Simulation summary

- CH₂CH_ads → CH₂C_ads + H_ads on silicon-terminated tetragonal MoSi₂(112): rev-vdW-DF2 (remark: the surface itself rearranges) C-H distance in the transition state (breaking bond) 1.69 Å, magnitude of the transition state's imaginary frequency (rigid slab) 863 cm-1, net Bader charge on the adsorbate in the transition state -1.82 e, zero-point correction to the forward barrier -0.15 eV
- the reaction cyclo[C(CH2CH3)(O)CHCHCHCH]* + O* → cyclo[C(CH2CH3)(O)CHCCHCH]* + OH* on Ir(211): rev-vdW-DF2 C-H distance in the transition state (breaking bond) 1.79 Å, H-O distance in the transition state (forming bond) 1.06 Å, magnitude of the transition state's imaginary frequency (rigid slab) 153 cm-1, net Bader charge on the adsorbate in the transition state -1.19 e, zero-point correction to the forward barrier -0.14 eV
- elementary step CH₃C(CH₂)O* + * → CH₃C(CH)O* + H* on Mo(110): rev-vdW-DF2 C-H distance in the transition state (breaking bond) 1.56 Å, magnitude of the transition state's imaginary frequency (rigid slab) 1052 cm-1, net Bader charge on the adsorbate in the transition state -1.18 e, zero-point correction to the forward barrier -0.13 eV
- the reaction cyclo[C(CH)CCCCHCH]* + O* → cyclo[C(C)CCCCHCH]* + OH* on Ru(10-15): rev-vdW-DF2 C-H distance in the transition state (breaking bond) 1.35 Å, H-O distance in the transition state (forming bond) 1.26 Å, magnitude of the transition state's imaginary frequency (rigid slab) 1519 cm-1, net Bader charge on the adsorbate in the transition state -1.95 e, zero-point correction to the forward barrier -0.14 eV
- reaction Ru(chd)* → Ru(cyclo[CH2CHCHCHCHCH])* + H* on Al-terminated RuAl(100), chd: 1,3-cyclohexadiene: rev-vdW-DF2 (remark: the barrier may be too low, as DFT didn't follow the whole path) C-H distance in the transition state (breaking bond) 1.45 Å, magnitude of the transition state's imaginary frequency (rigid slab) 741 cm-1, net Bader charge on the adsorbate in the transition state -1.61 e, zero-point correction to the forward barrier -0.13 eV
- CH₃CH₂OH* dissociation to CH₂CH₂OH* + H* on CO/Rh(111) with 9.9 CO species/nm², 1.01 nm² surface supercell: rev-vdW-DF2 C-H distance in the transition state (breaking bond) 1.60 Å, magnitude of the transition state's imaginary frequency (rigid slab) 908 cm-1, net Bader charge on the adsorbate in the transition state 0.18 e, zero-point correction to the forward barrier -0.16 eV
- cyclo[CCCHCHCH]* dissociation to cyclo[CCCCHCH]* + H* over the Sc/Si-terminated (010) surface of ScSi (indexed with c < a < b): rev-vdW-DF2 (remark: the barrier may be too low, as DFT didn't follow the whole path) C-H distance in the transition state (breaking bond) 1.66 Å, magnitude of the transition state's imaginary frequency (rigid slab) 209 cm-1, net Bader charge on the adsorbate in the transition state -2.80 e, zero-point correction to the forward barrier -0.13 eV
- the reaction CH3CH2CH2N(CH3)CH3* → CH3CHCH2N(CH3)CH3* + H* on Al-terminated θ-CuAl2(001): rev-vdW-DF2 C-H distance in the transition state (breaking bond) 1.56 Å, magnitude of the transition state's imaginary frequency (rigid slab) 1137 cm-1, net Bader charge on the adsorbate in the transition state -1.06 e, zero-point correction to the forward barrier -0.19 eV
- reaction Ni(acac)2* → Ni(CH3C(O)CC(CH3)O)(acac)* + H* on Al/Ni-terminated NiAl(110) precovered with 21.9 Ni per nm², 1.64 nm² cell, acac: acetylacetonate: rev-vdW-DF2 (remark: the surface itself rearranges; the program warned about an electronic state) C-H distance in the transition state (breaking bond) 1.84 Å, magnitude of the transition state's imaginary frequency (rigid slab) 629 cm-1, net Bader charge on the adsorbate in the transition state -0.87 e, zero-point correction to the forward barrier -0.22 eV
- elementary step CH₃CH(CH)NC(CH₃)NCH(CH₂)CH₃* + * → CH₃CH(CH)NC(CH₃)NCH(CH)CH₃* + H* on Co(0001): rev-vdW-DF2 C-H distance in the transition state (breaking bond) 1.68 Å, magnitude of the transition state's imaginary frequency (rigid slab) 836 cm-1, net Bader charge on the adsorbate in the transition state -1.23 e, zero-point correction to the forward barrier -0.14 eV
- the reaction CH3O* → HCHO* + H* on Si-terminated NiSi2(111): rev-vdW-DF2 (remark: the barrier may be too low, as DFT didn't follow the whole path) C-H distance in the transition state (breaking bond) 2.14 Å, magnitude of the transition state's imaginary frequency (rigid slab) 285 cm-1, net Bader charge on the adsorbate in the transition state -0.97 e, zero-point correction to the forward barrier -0.19 eV